Computed values

rev-vdW-DF2 run on EtCp adsorbed on Ru(10-11) finished: shortest bond from adsorbate C to surface Ru = 2.15 Å, longest C-C bond length within the adsorbate = 1.52 Å
vdW-DF2 run on hexafluorobutadiene adsorbed on bare RuAl(110), molecular adsorbate, areal density 1.00 nm⁻² (remark: at best metastable, as a reacted form is lower in r2SCAN+rVV10) finished: shortest bond from adsorbate C to surface Ru = 2.13 Å
rev-vdW-DF2 run on CH3C(CH2)C(CH3)CH3 on Ru/Si-terminated RuSi(110) (CsCl prototype) finished: shortest bond from adsorbate C to surface Ru = 2.22 Å, longest C-C bond length within the adsorbate = 1.52 Å